Task: estimate the optB86b-vdW result for Hf3FeRh2 [P4/mmm].
Answer: DOS within ~0.2 eV of E_F 0.758 states/eV per atom, spin polarization ratio near the Fermi energy 14.79 % and maximum spin magnetic moment on a single atom 0.503 μ_B

Q: What does HSE give for Ba2ScBiSn2O9 [Cmmm]?
A: The calculated electronic band gap is 3.43 eV.

Q: What does HLE16 give for the strontium lutetium niobium oxide Sr2LuNbO6 [C2/m] (remark: doubtful)?
A: The electron effective mass is 1.28 mₑ.

Task: estimate the HSE result for the rubidium vanadium telluride Rb3VTe4 [I-43m] (on the lattice of K3VTe4).
Answer: mean nearest-neighbour (NN) spacing 2.859 angstrom and avg. NN distance at the Rb site (4 neighbors) 3.479 angstrom